crystal; symmetry; system; theory; remark; result
theta-Al2O3; C2/m; Hf on Al's site next to a vacancy of O, charge 0, spin 1/2, on the Al site with 6 O at a mean 1.93 Å and the O site with 3 Al at a mean 1.79 Å, about Cs symmetry, nucleus: O with 3 Al at 1.79 to 2.03 Å and 1 Hf at 2.15 Å, 2.15 Å from the atom with the most spin, mean of 2 alike; PBEsol on HSE06 geometries; -; "¹⁷O Fermi contact term 0.03 MHz; anisotropic ¹⁷O hyperfine coupling constant b (A∥ = a + 2b) -2.19 MHz; ¹⁷O nuclear quadrupole coupling e²Qq/h -1.25 MHz; net unpaired spin inside the atomic Voronoi polyhedron 0.029 electrons"
monoclinic ZrO2; P21/c; La on Zr's site next to a vacancy of O, charge 0, spin 1/2, on the O site with 3 Zr at a mean 2.09 Å, about C1 symmetry, nucleus: O with 4 Zr at 2.15 to 2.33 Å, 2.15 Å from the atom with the most spin; r2SCAN on HSE06 geometries; in a test radical the isotropic part was over 25% off the all-electron value; "¹⁷O Fermi contact term -12.8 MHz; anisotropic ¹⁷O hyperfine coupling constant b (A∥ = a + 2b) -4.84 MHz"
m-HfO2; -; niobium substitutional on hafnium adjacent to the oxygen vacancy, charge -1, spin 1, on the O site with 4 Hf at a mean 2.20 Å, about C1 symmetry, nucleus: O with 3 Hf at 2.04 to 2.13 Å, 3.52 Å from the atom with the most spin; r2SCAN on HSE06 geometries; in a test radical the isotropic part was over 25% off the all-electron value; "¹⁷O Fermi contact term -4.43 MHz; anisotropic ¹⁷O hyperfine coupling constant b (A∥ = a + 2b) -1.64 MHz"
HfZrO4; Pc, no. 7; aluminum substitutional on hafnium adjacent to an yttrium substitutional on hafnium, polar orthorhombic phase, Hf and Zr in alternate (001) planes, charge -1, spin 1/2, about C1 symmetry, nucleus: O with 1 Al at 1.90 Å, 1 Zr at 2.33 Å and 1 Y at 2.56 Å, with the most spin; PBEsol on HSE06 geometries; this charge is never the stable one; "¹⁷O Fermi contact term -30.0 MHz; anisotropic ¹⁷O hyperfine coupling constant b (A∥ = a + 2b) -86.7 MHz; ¹⁷O nuclear quadrupole coupling e²Qq/h -8.57 MHz; net unpaired spin inside the atomic Voronoi polyhedron 0.578 electrons"
monoclinic Ga2O3; -; iron substitutional on gallium adjacent to a germanium substitutional on gallium, charge 0, spin 2, on the Ga site with 4 O at a mean 1.84 Å and the Ga site with 6 O at a mean 2.00 Å, about C1 symmetry, nucleus: O with 2 Ga at 1.79 to 1.90 Å and 1 Fe at 2.06 Å, 2.06 Å from the atom with the most spin; r2SCAN on HSE06 geometries; in a test radical the isotropic part was over 25% off the all-electron value; "¹⁷O Fermi contact term -13.1 MHz; anisotropic ¹⁷O hyperfine coupling constant b (A∥ = a + 2b) -1.87 MHz"